Computed values

Sn substituting for Ge in Pd4GeSi3 (R3) (1 in 4) was studied in GGA-PBE, where its DOS within ~0.4 eV of E_F equals 0.376 states/eV per atom. Within GGA-PBEsol, a neutral missing Hf atom (VHf) (next to 4 C and 2 N) in Hf2CN (P4/mmm) (32-atom supercell) is found to have a DOS within ~0.4 eV of E_F of 0.213 states/eV per atom. An In-for-Si substitution (InSi) in ordered TiSi0.5Ge0.5 (C2/m) (doped with 25% indium) was studied in GGA-PBEsol, where its DOS within ~0.4 eV of E_F equals 0.655 states/eV per atom. Within GGA-PBE, a neutral missing Pt atom (VPt) in MgPtO2 (R-3m) (28-atom supercell) is found to have a DOS within ~0.4 eV of E_F of 0.812 states/eV per atom. Within r2SCAN+rVV10, ReRuB4 (P-6m2) is found to have a DOS within ~0.4 eV of E_F of 0.187 states/eV per atom. Sb substituting for Si (site 2 of 2) in Si4Ge3C (R3m) (under +3% of biaxial strain in the (111) plane, 1 in 16) was studied in GGA-PBE, where its DOS within ~0.4 eV of E_F equals 0.135 states/eV per atom. Within GGA-PBEsol, a neutral missing C atom (VC) (next to 3 Si and 1 Ta) in TaNbSi2C4 (P3m1) (32-atom supercell) is found to have a DOS within ~0.4 eV of E_F of 0.435 states/eV per atom. Within GGA-PBEsol, a Pb-for-Al substitution (PbAl) (site 1 of 2) in In2AlN2As (Pm) (1 of 4 replaced) is found to have a DOS within ~0.4 eV of E_F of 0.121 states/eV per atom. Within revPBE, monoclinic technetium dioxide is found to have a DOS within ~0.4 eV of E_F of 0.539 states/eV per atom. Within r2SCAN meta-GGA, PdSe2 (Pa-3) is found to have a DOS within ~0.4 eV of E_F of 0.566 states/eV per atom. NiCoIrSi6 (Imm2) was studied in r2SCAN+rVV10, where its DOS within ~0.4 eV of E_F equals 0.233 states/eV per atom. A neutral missing N atom (VN) (next to 2 Hf, 1 Ti and 3 Zr) in Hf2Zr2TiN5 (C2/m) (30-atom supercell) was studied in GGA-PBEsol, where its DOS within ~0.4 eV of E_F equals 0.369 states/eV per atom.